amorphous Si3N4 with 4.3 NH2 and 4.3 NH per 100 Å² of surface, reaction N-H* + MoO2Cl2 → N-MoO2Cl* + HCl at a full inhibitor layer of butyltrihydroxysilane (bound by Si(nBu)(OH)3 + NH2* → SiC4H11O3* + NH3; 3.4 per nm²), 1.16 nm² cell by optB88-vdW//r2SCAN+rVV10 (remark: not checked against measurements; its edge-sharing tetrahedra may be unusually reactive; one patch of a glass that a learned potential made; other bonds change too; the slab has a lower form) -> ΔE, separated reactants → adsorbed products 0.69 eV
HCl/Si(111)-(2×2) adatom/rest-atom reconstruction (bare), coverage 0.65 per nm², intact by ωB97M-V//r2SCAN+rVV10 (remark: the same calculation in r2SCAN+rVV10 missed its lab check; at best metastable, as a reacted form is lower in r2SCAN+rVV10) -> ΔE_ads (negative means binding) -0.26 eV
wurtzite Al0.67Sc0.33N with Y on 12.5% of the cation sites, stress-free, one quasi-random Al26Sc16Y6N48 cell, uniform polarization reversal through the layered hexagonal structure by HSE06 on r2SCAN+rVV10 geometries -> theoretical bandgap (at the transition state) 2.26 eV
otherwise clean GaAs(110) surface, reaction AsH2* → AsH* + H* (decomposition of an adsorbed fragment; the group's H moves to a surface As atom that is three or more bonds from its site, and its As atom bonds to a surface As atom that is three or more bonds from its site) at two bonded surface atoms (Ga-AsH2 and As-H), 1.35 nm² cell by r2SCAN+rVV10 -> Bader partial charge of the reacting hydrogen atom at the transition state -0.16 e
bixbyite Y2O3 exposing an adsorbate-free (111) plane, surface Y atom (bonded to 5 O, and to Cl of the adsorbate; 0.8 Å below the adsorbate-free surface's top heavy atom; one of 3 alike) beside reacted MoO2Cl2 (split into ClMoO2 (on O and Y) and Cl (on Y)), coverage 0.52 per nm² by PBEsol ΔSCF on r2SCAN+rVV10 geometries (remark: its lab check passed, but had no case like this; its calibration, in a metal, may not carry over; other products may be lower; less sure for a transition metal in a compound) -> E_B(Y 3d5/2) (adsorbate-free surface E_vac = 0, calibrated to one experimental line) 160.79 eV
amorphous InGaZnO_x (In/Ga/Zn molar ratio 1/2/1), O atom (of a hydroxyl; neighbours Ga at 1.81 Å (which has 4 O), In at 2.09 Å (5 O); H at 1.025 Å; 1.02 Å from the defect) at an O vacancy holding two H (charge +2; as one H on metal and a hydroxyl; the missing O was bonded to 1 Ga and 3 Zn; nearest metals Zn at 1.8 Å, Zn at 1.9 Å, Zn at 2.1 Å, Ga at 2.4 Å and In at 3.4 Å) by r2SCAN meta-GGA (remark: not checked against measurements; a learned potential made the glass; without the cell's charged background, about 0.2 eV higher per unit of positive charge; with the core hole its sign may differ) -> initial-state O 1s core-level binding energy shift relative to the O average in the defect-free film 0.54 eV, initial-state O 1s core-level binding energy shift relative to the same atom in the defect-free structure 0.88 eV
gas-phase ion-pair formation e⁻ + InMe2(SMe) → InMe2⁺ + SMe⁻ + e⁻ by r2SCAN-D4//ωB97X-D3(BJ) (remark: not checked against measurements) -> E_th (thermochemical, 0 K) 7.20 eV
polar orthorhombic (Pca21) ZrO2 with Gd on 3.12% of the cation sites and Ta on 3.12% of the cation sites, stress-free, one quasi-random Zr30GdTaO64 cell by r2SCAN+rVV10 (remark: not checked against measurements) -> lattice constant a 5.277 Å, b-axis lattice constant 5.068 Å, c-axis lattice constant 5.090 Å
an O vacancy in amorphous In-Ga-Zn oxide (In:Ga:Zn = 5:1:3), 168-atom sample no. 3 by r2SCAN meta-GGA (remark: a learned potential made the glass; not checked against measurements) -> mean energy over all O sites relative to the most stable form found, charge +2, each only locally relaxed 1.69 eV, width (σ) of the energy distribution over all O sites, q = +2, each only locally relaxed 0.70 eV
a-SiN:H with 20 at.% H (Si44N62H26 model), reaction Si-H + H2 → Si-H + H2 of one molecule with one Si-H bond, at one 1.49 Å bond picked for a low transition state, with the attacked Si bonded to 1 H and 3 N, and the leaving H to 1 Si by r2SCAN on r2SCAN+rVV10 geometries (remark: the same calculation in r2SCAN+rVV10 missed its lab check on reaction energies; the glass is a bond-switching model; an exchange, so it measures only a rearrangement of the glass) -> reaction energy ΔE (from the isolated molecule and bare glass, byproduct released as gas, negative if favorable) 0.00 eV
a-Al2O3 slab with 7.2 surface OH per nm², bis(cyclopentadienyl)dihydridomolybdenum adsorbed on a full inhibitor layer of acetic acid (bound by AcOH + OH* → C2H3O2* + H2O; 5.4 per nm²), 1.11 nm² cell by transition-state theory on HSE06-D3(BJ)//r2SCAN+rVV10 (remark: not checked against measurements; one patch of a glass that a learned potential made; the reference layer relaxed to a lower form; the slab has a lower form; with estimated vibrations) -> Arrhenius activation energy E_a,des for desorption of the intact molecule, T = 250 °C 0.54 eV, log10(k_des/s⁻¹) for molecular desorption at 150 °C 10.6, log10(k_des/s⁻¹) for molecular desorption at 250 °C 11.8, log10(k_des/s⁻¹) for molecular desorption at 350 °C 12.7
the reaction hfac* → CF3C(O)CC(CF3)O* + H* on Cu(111), hfac: hexafluoroacetylacetonate by rev-vdW-DF2 (remark: not checked against measurements) -> reaction energy relative to isolated adsorbed species, without coadsorbate interactions 0.37 eV
AlN(0001) fully covered by NH2 and NH3 in a 3:1 ratio, one per top Al site, MoCl5 adsorbed, 1.00 nm² cell, gas at 10 Pa by transition-state theory on HSE06-D3(BJ)//r2SCAN+rVV10 (remark: not checked against measurements; includes a surface proton's move; the polar slab has an unscreened field) -> log10 θ_mol,eq (fractional, non-reactive) at 250 °C -0.2
gas-phase dissociative electron attachment e⁻ + Fe(acac)2 → Fe(acac) + acac⁻, acac: acetylacetonato by ωB97M-V//ωB97X-D3(BJ) (remark: not checked against measurements; a ground state's spin is unsure) -> E_th (thermochemical, 0 K) 2.20 eV
pristine (100) surface of TiN, reaction Ru(chd)(CO)3 → C9H7O3Ru* + H* (by C-H scission, with the H going to the surface's N; Ru(chd)(CO)3 = tricarbonyl(1,3-cyclohexadiene)ruthenium), 1.16 nm² cell by r2SCAN+rVV10 -> newly formed H-N bond length in the product 1.04 Å
(11-20)-plane 180° domain wall of wz-Al0.500Mg0.250Ti0.250N, the armchair inversion boundary, one random arrangement of 240 sites by LDA on r2SCAN+rVV10 geometries (remark: not checked against measurements) -> domain wall energy density 206 mJ/m², average barrier to domain-wall displacement by one step with the wall constrained to stay planar 145 mJ/m²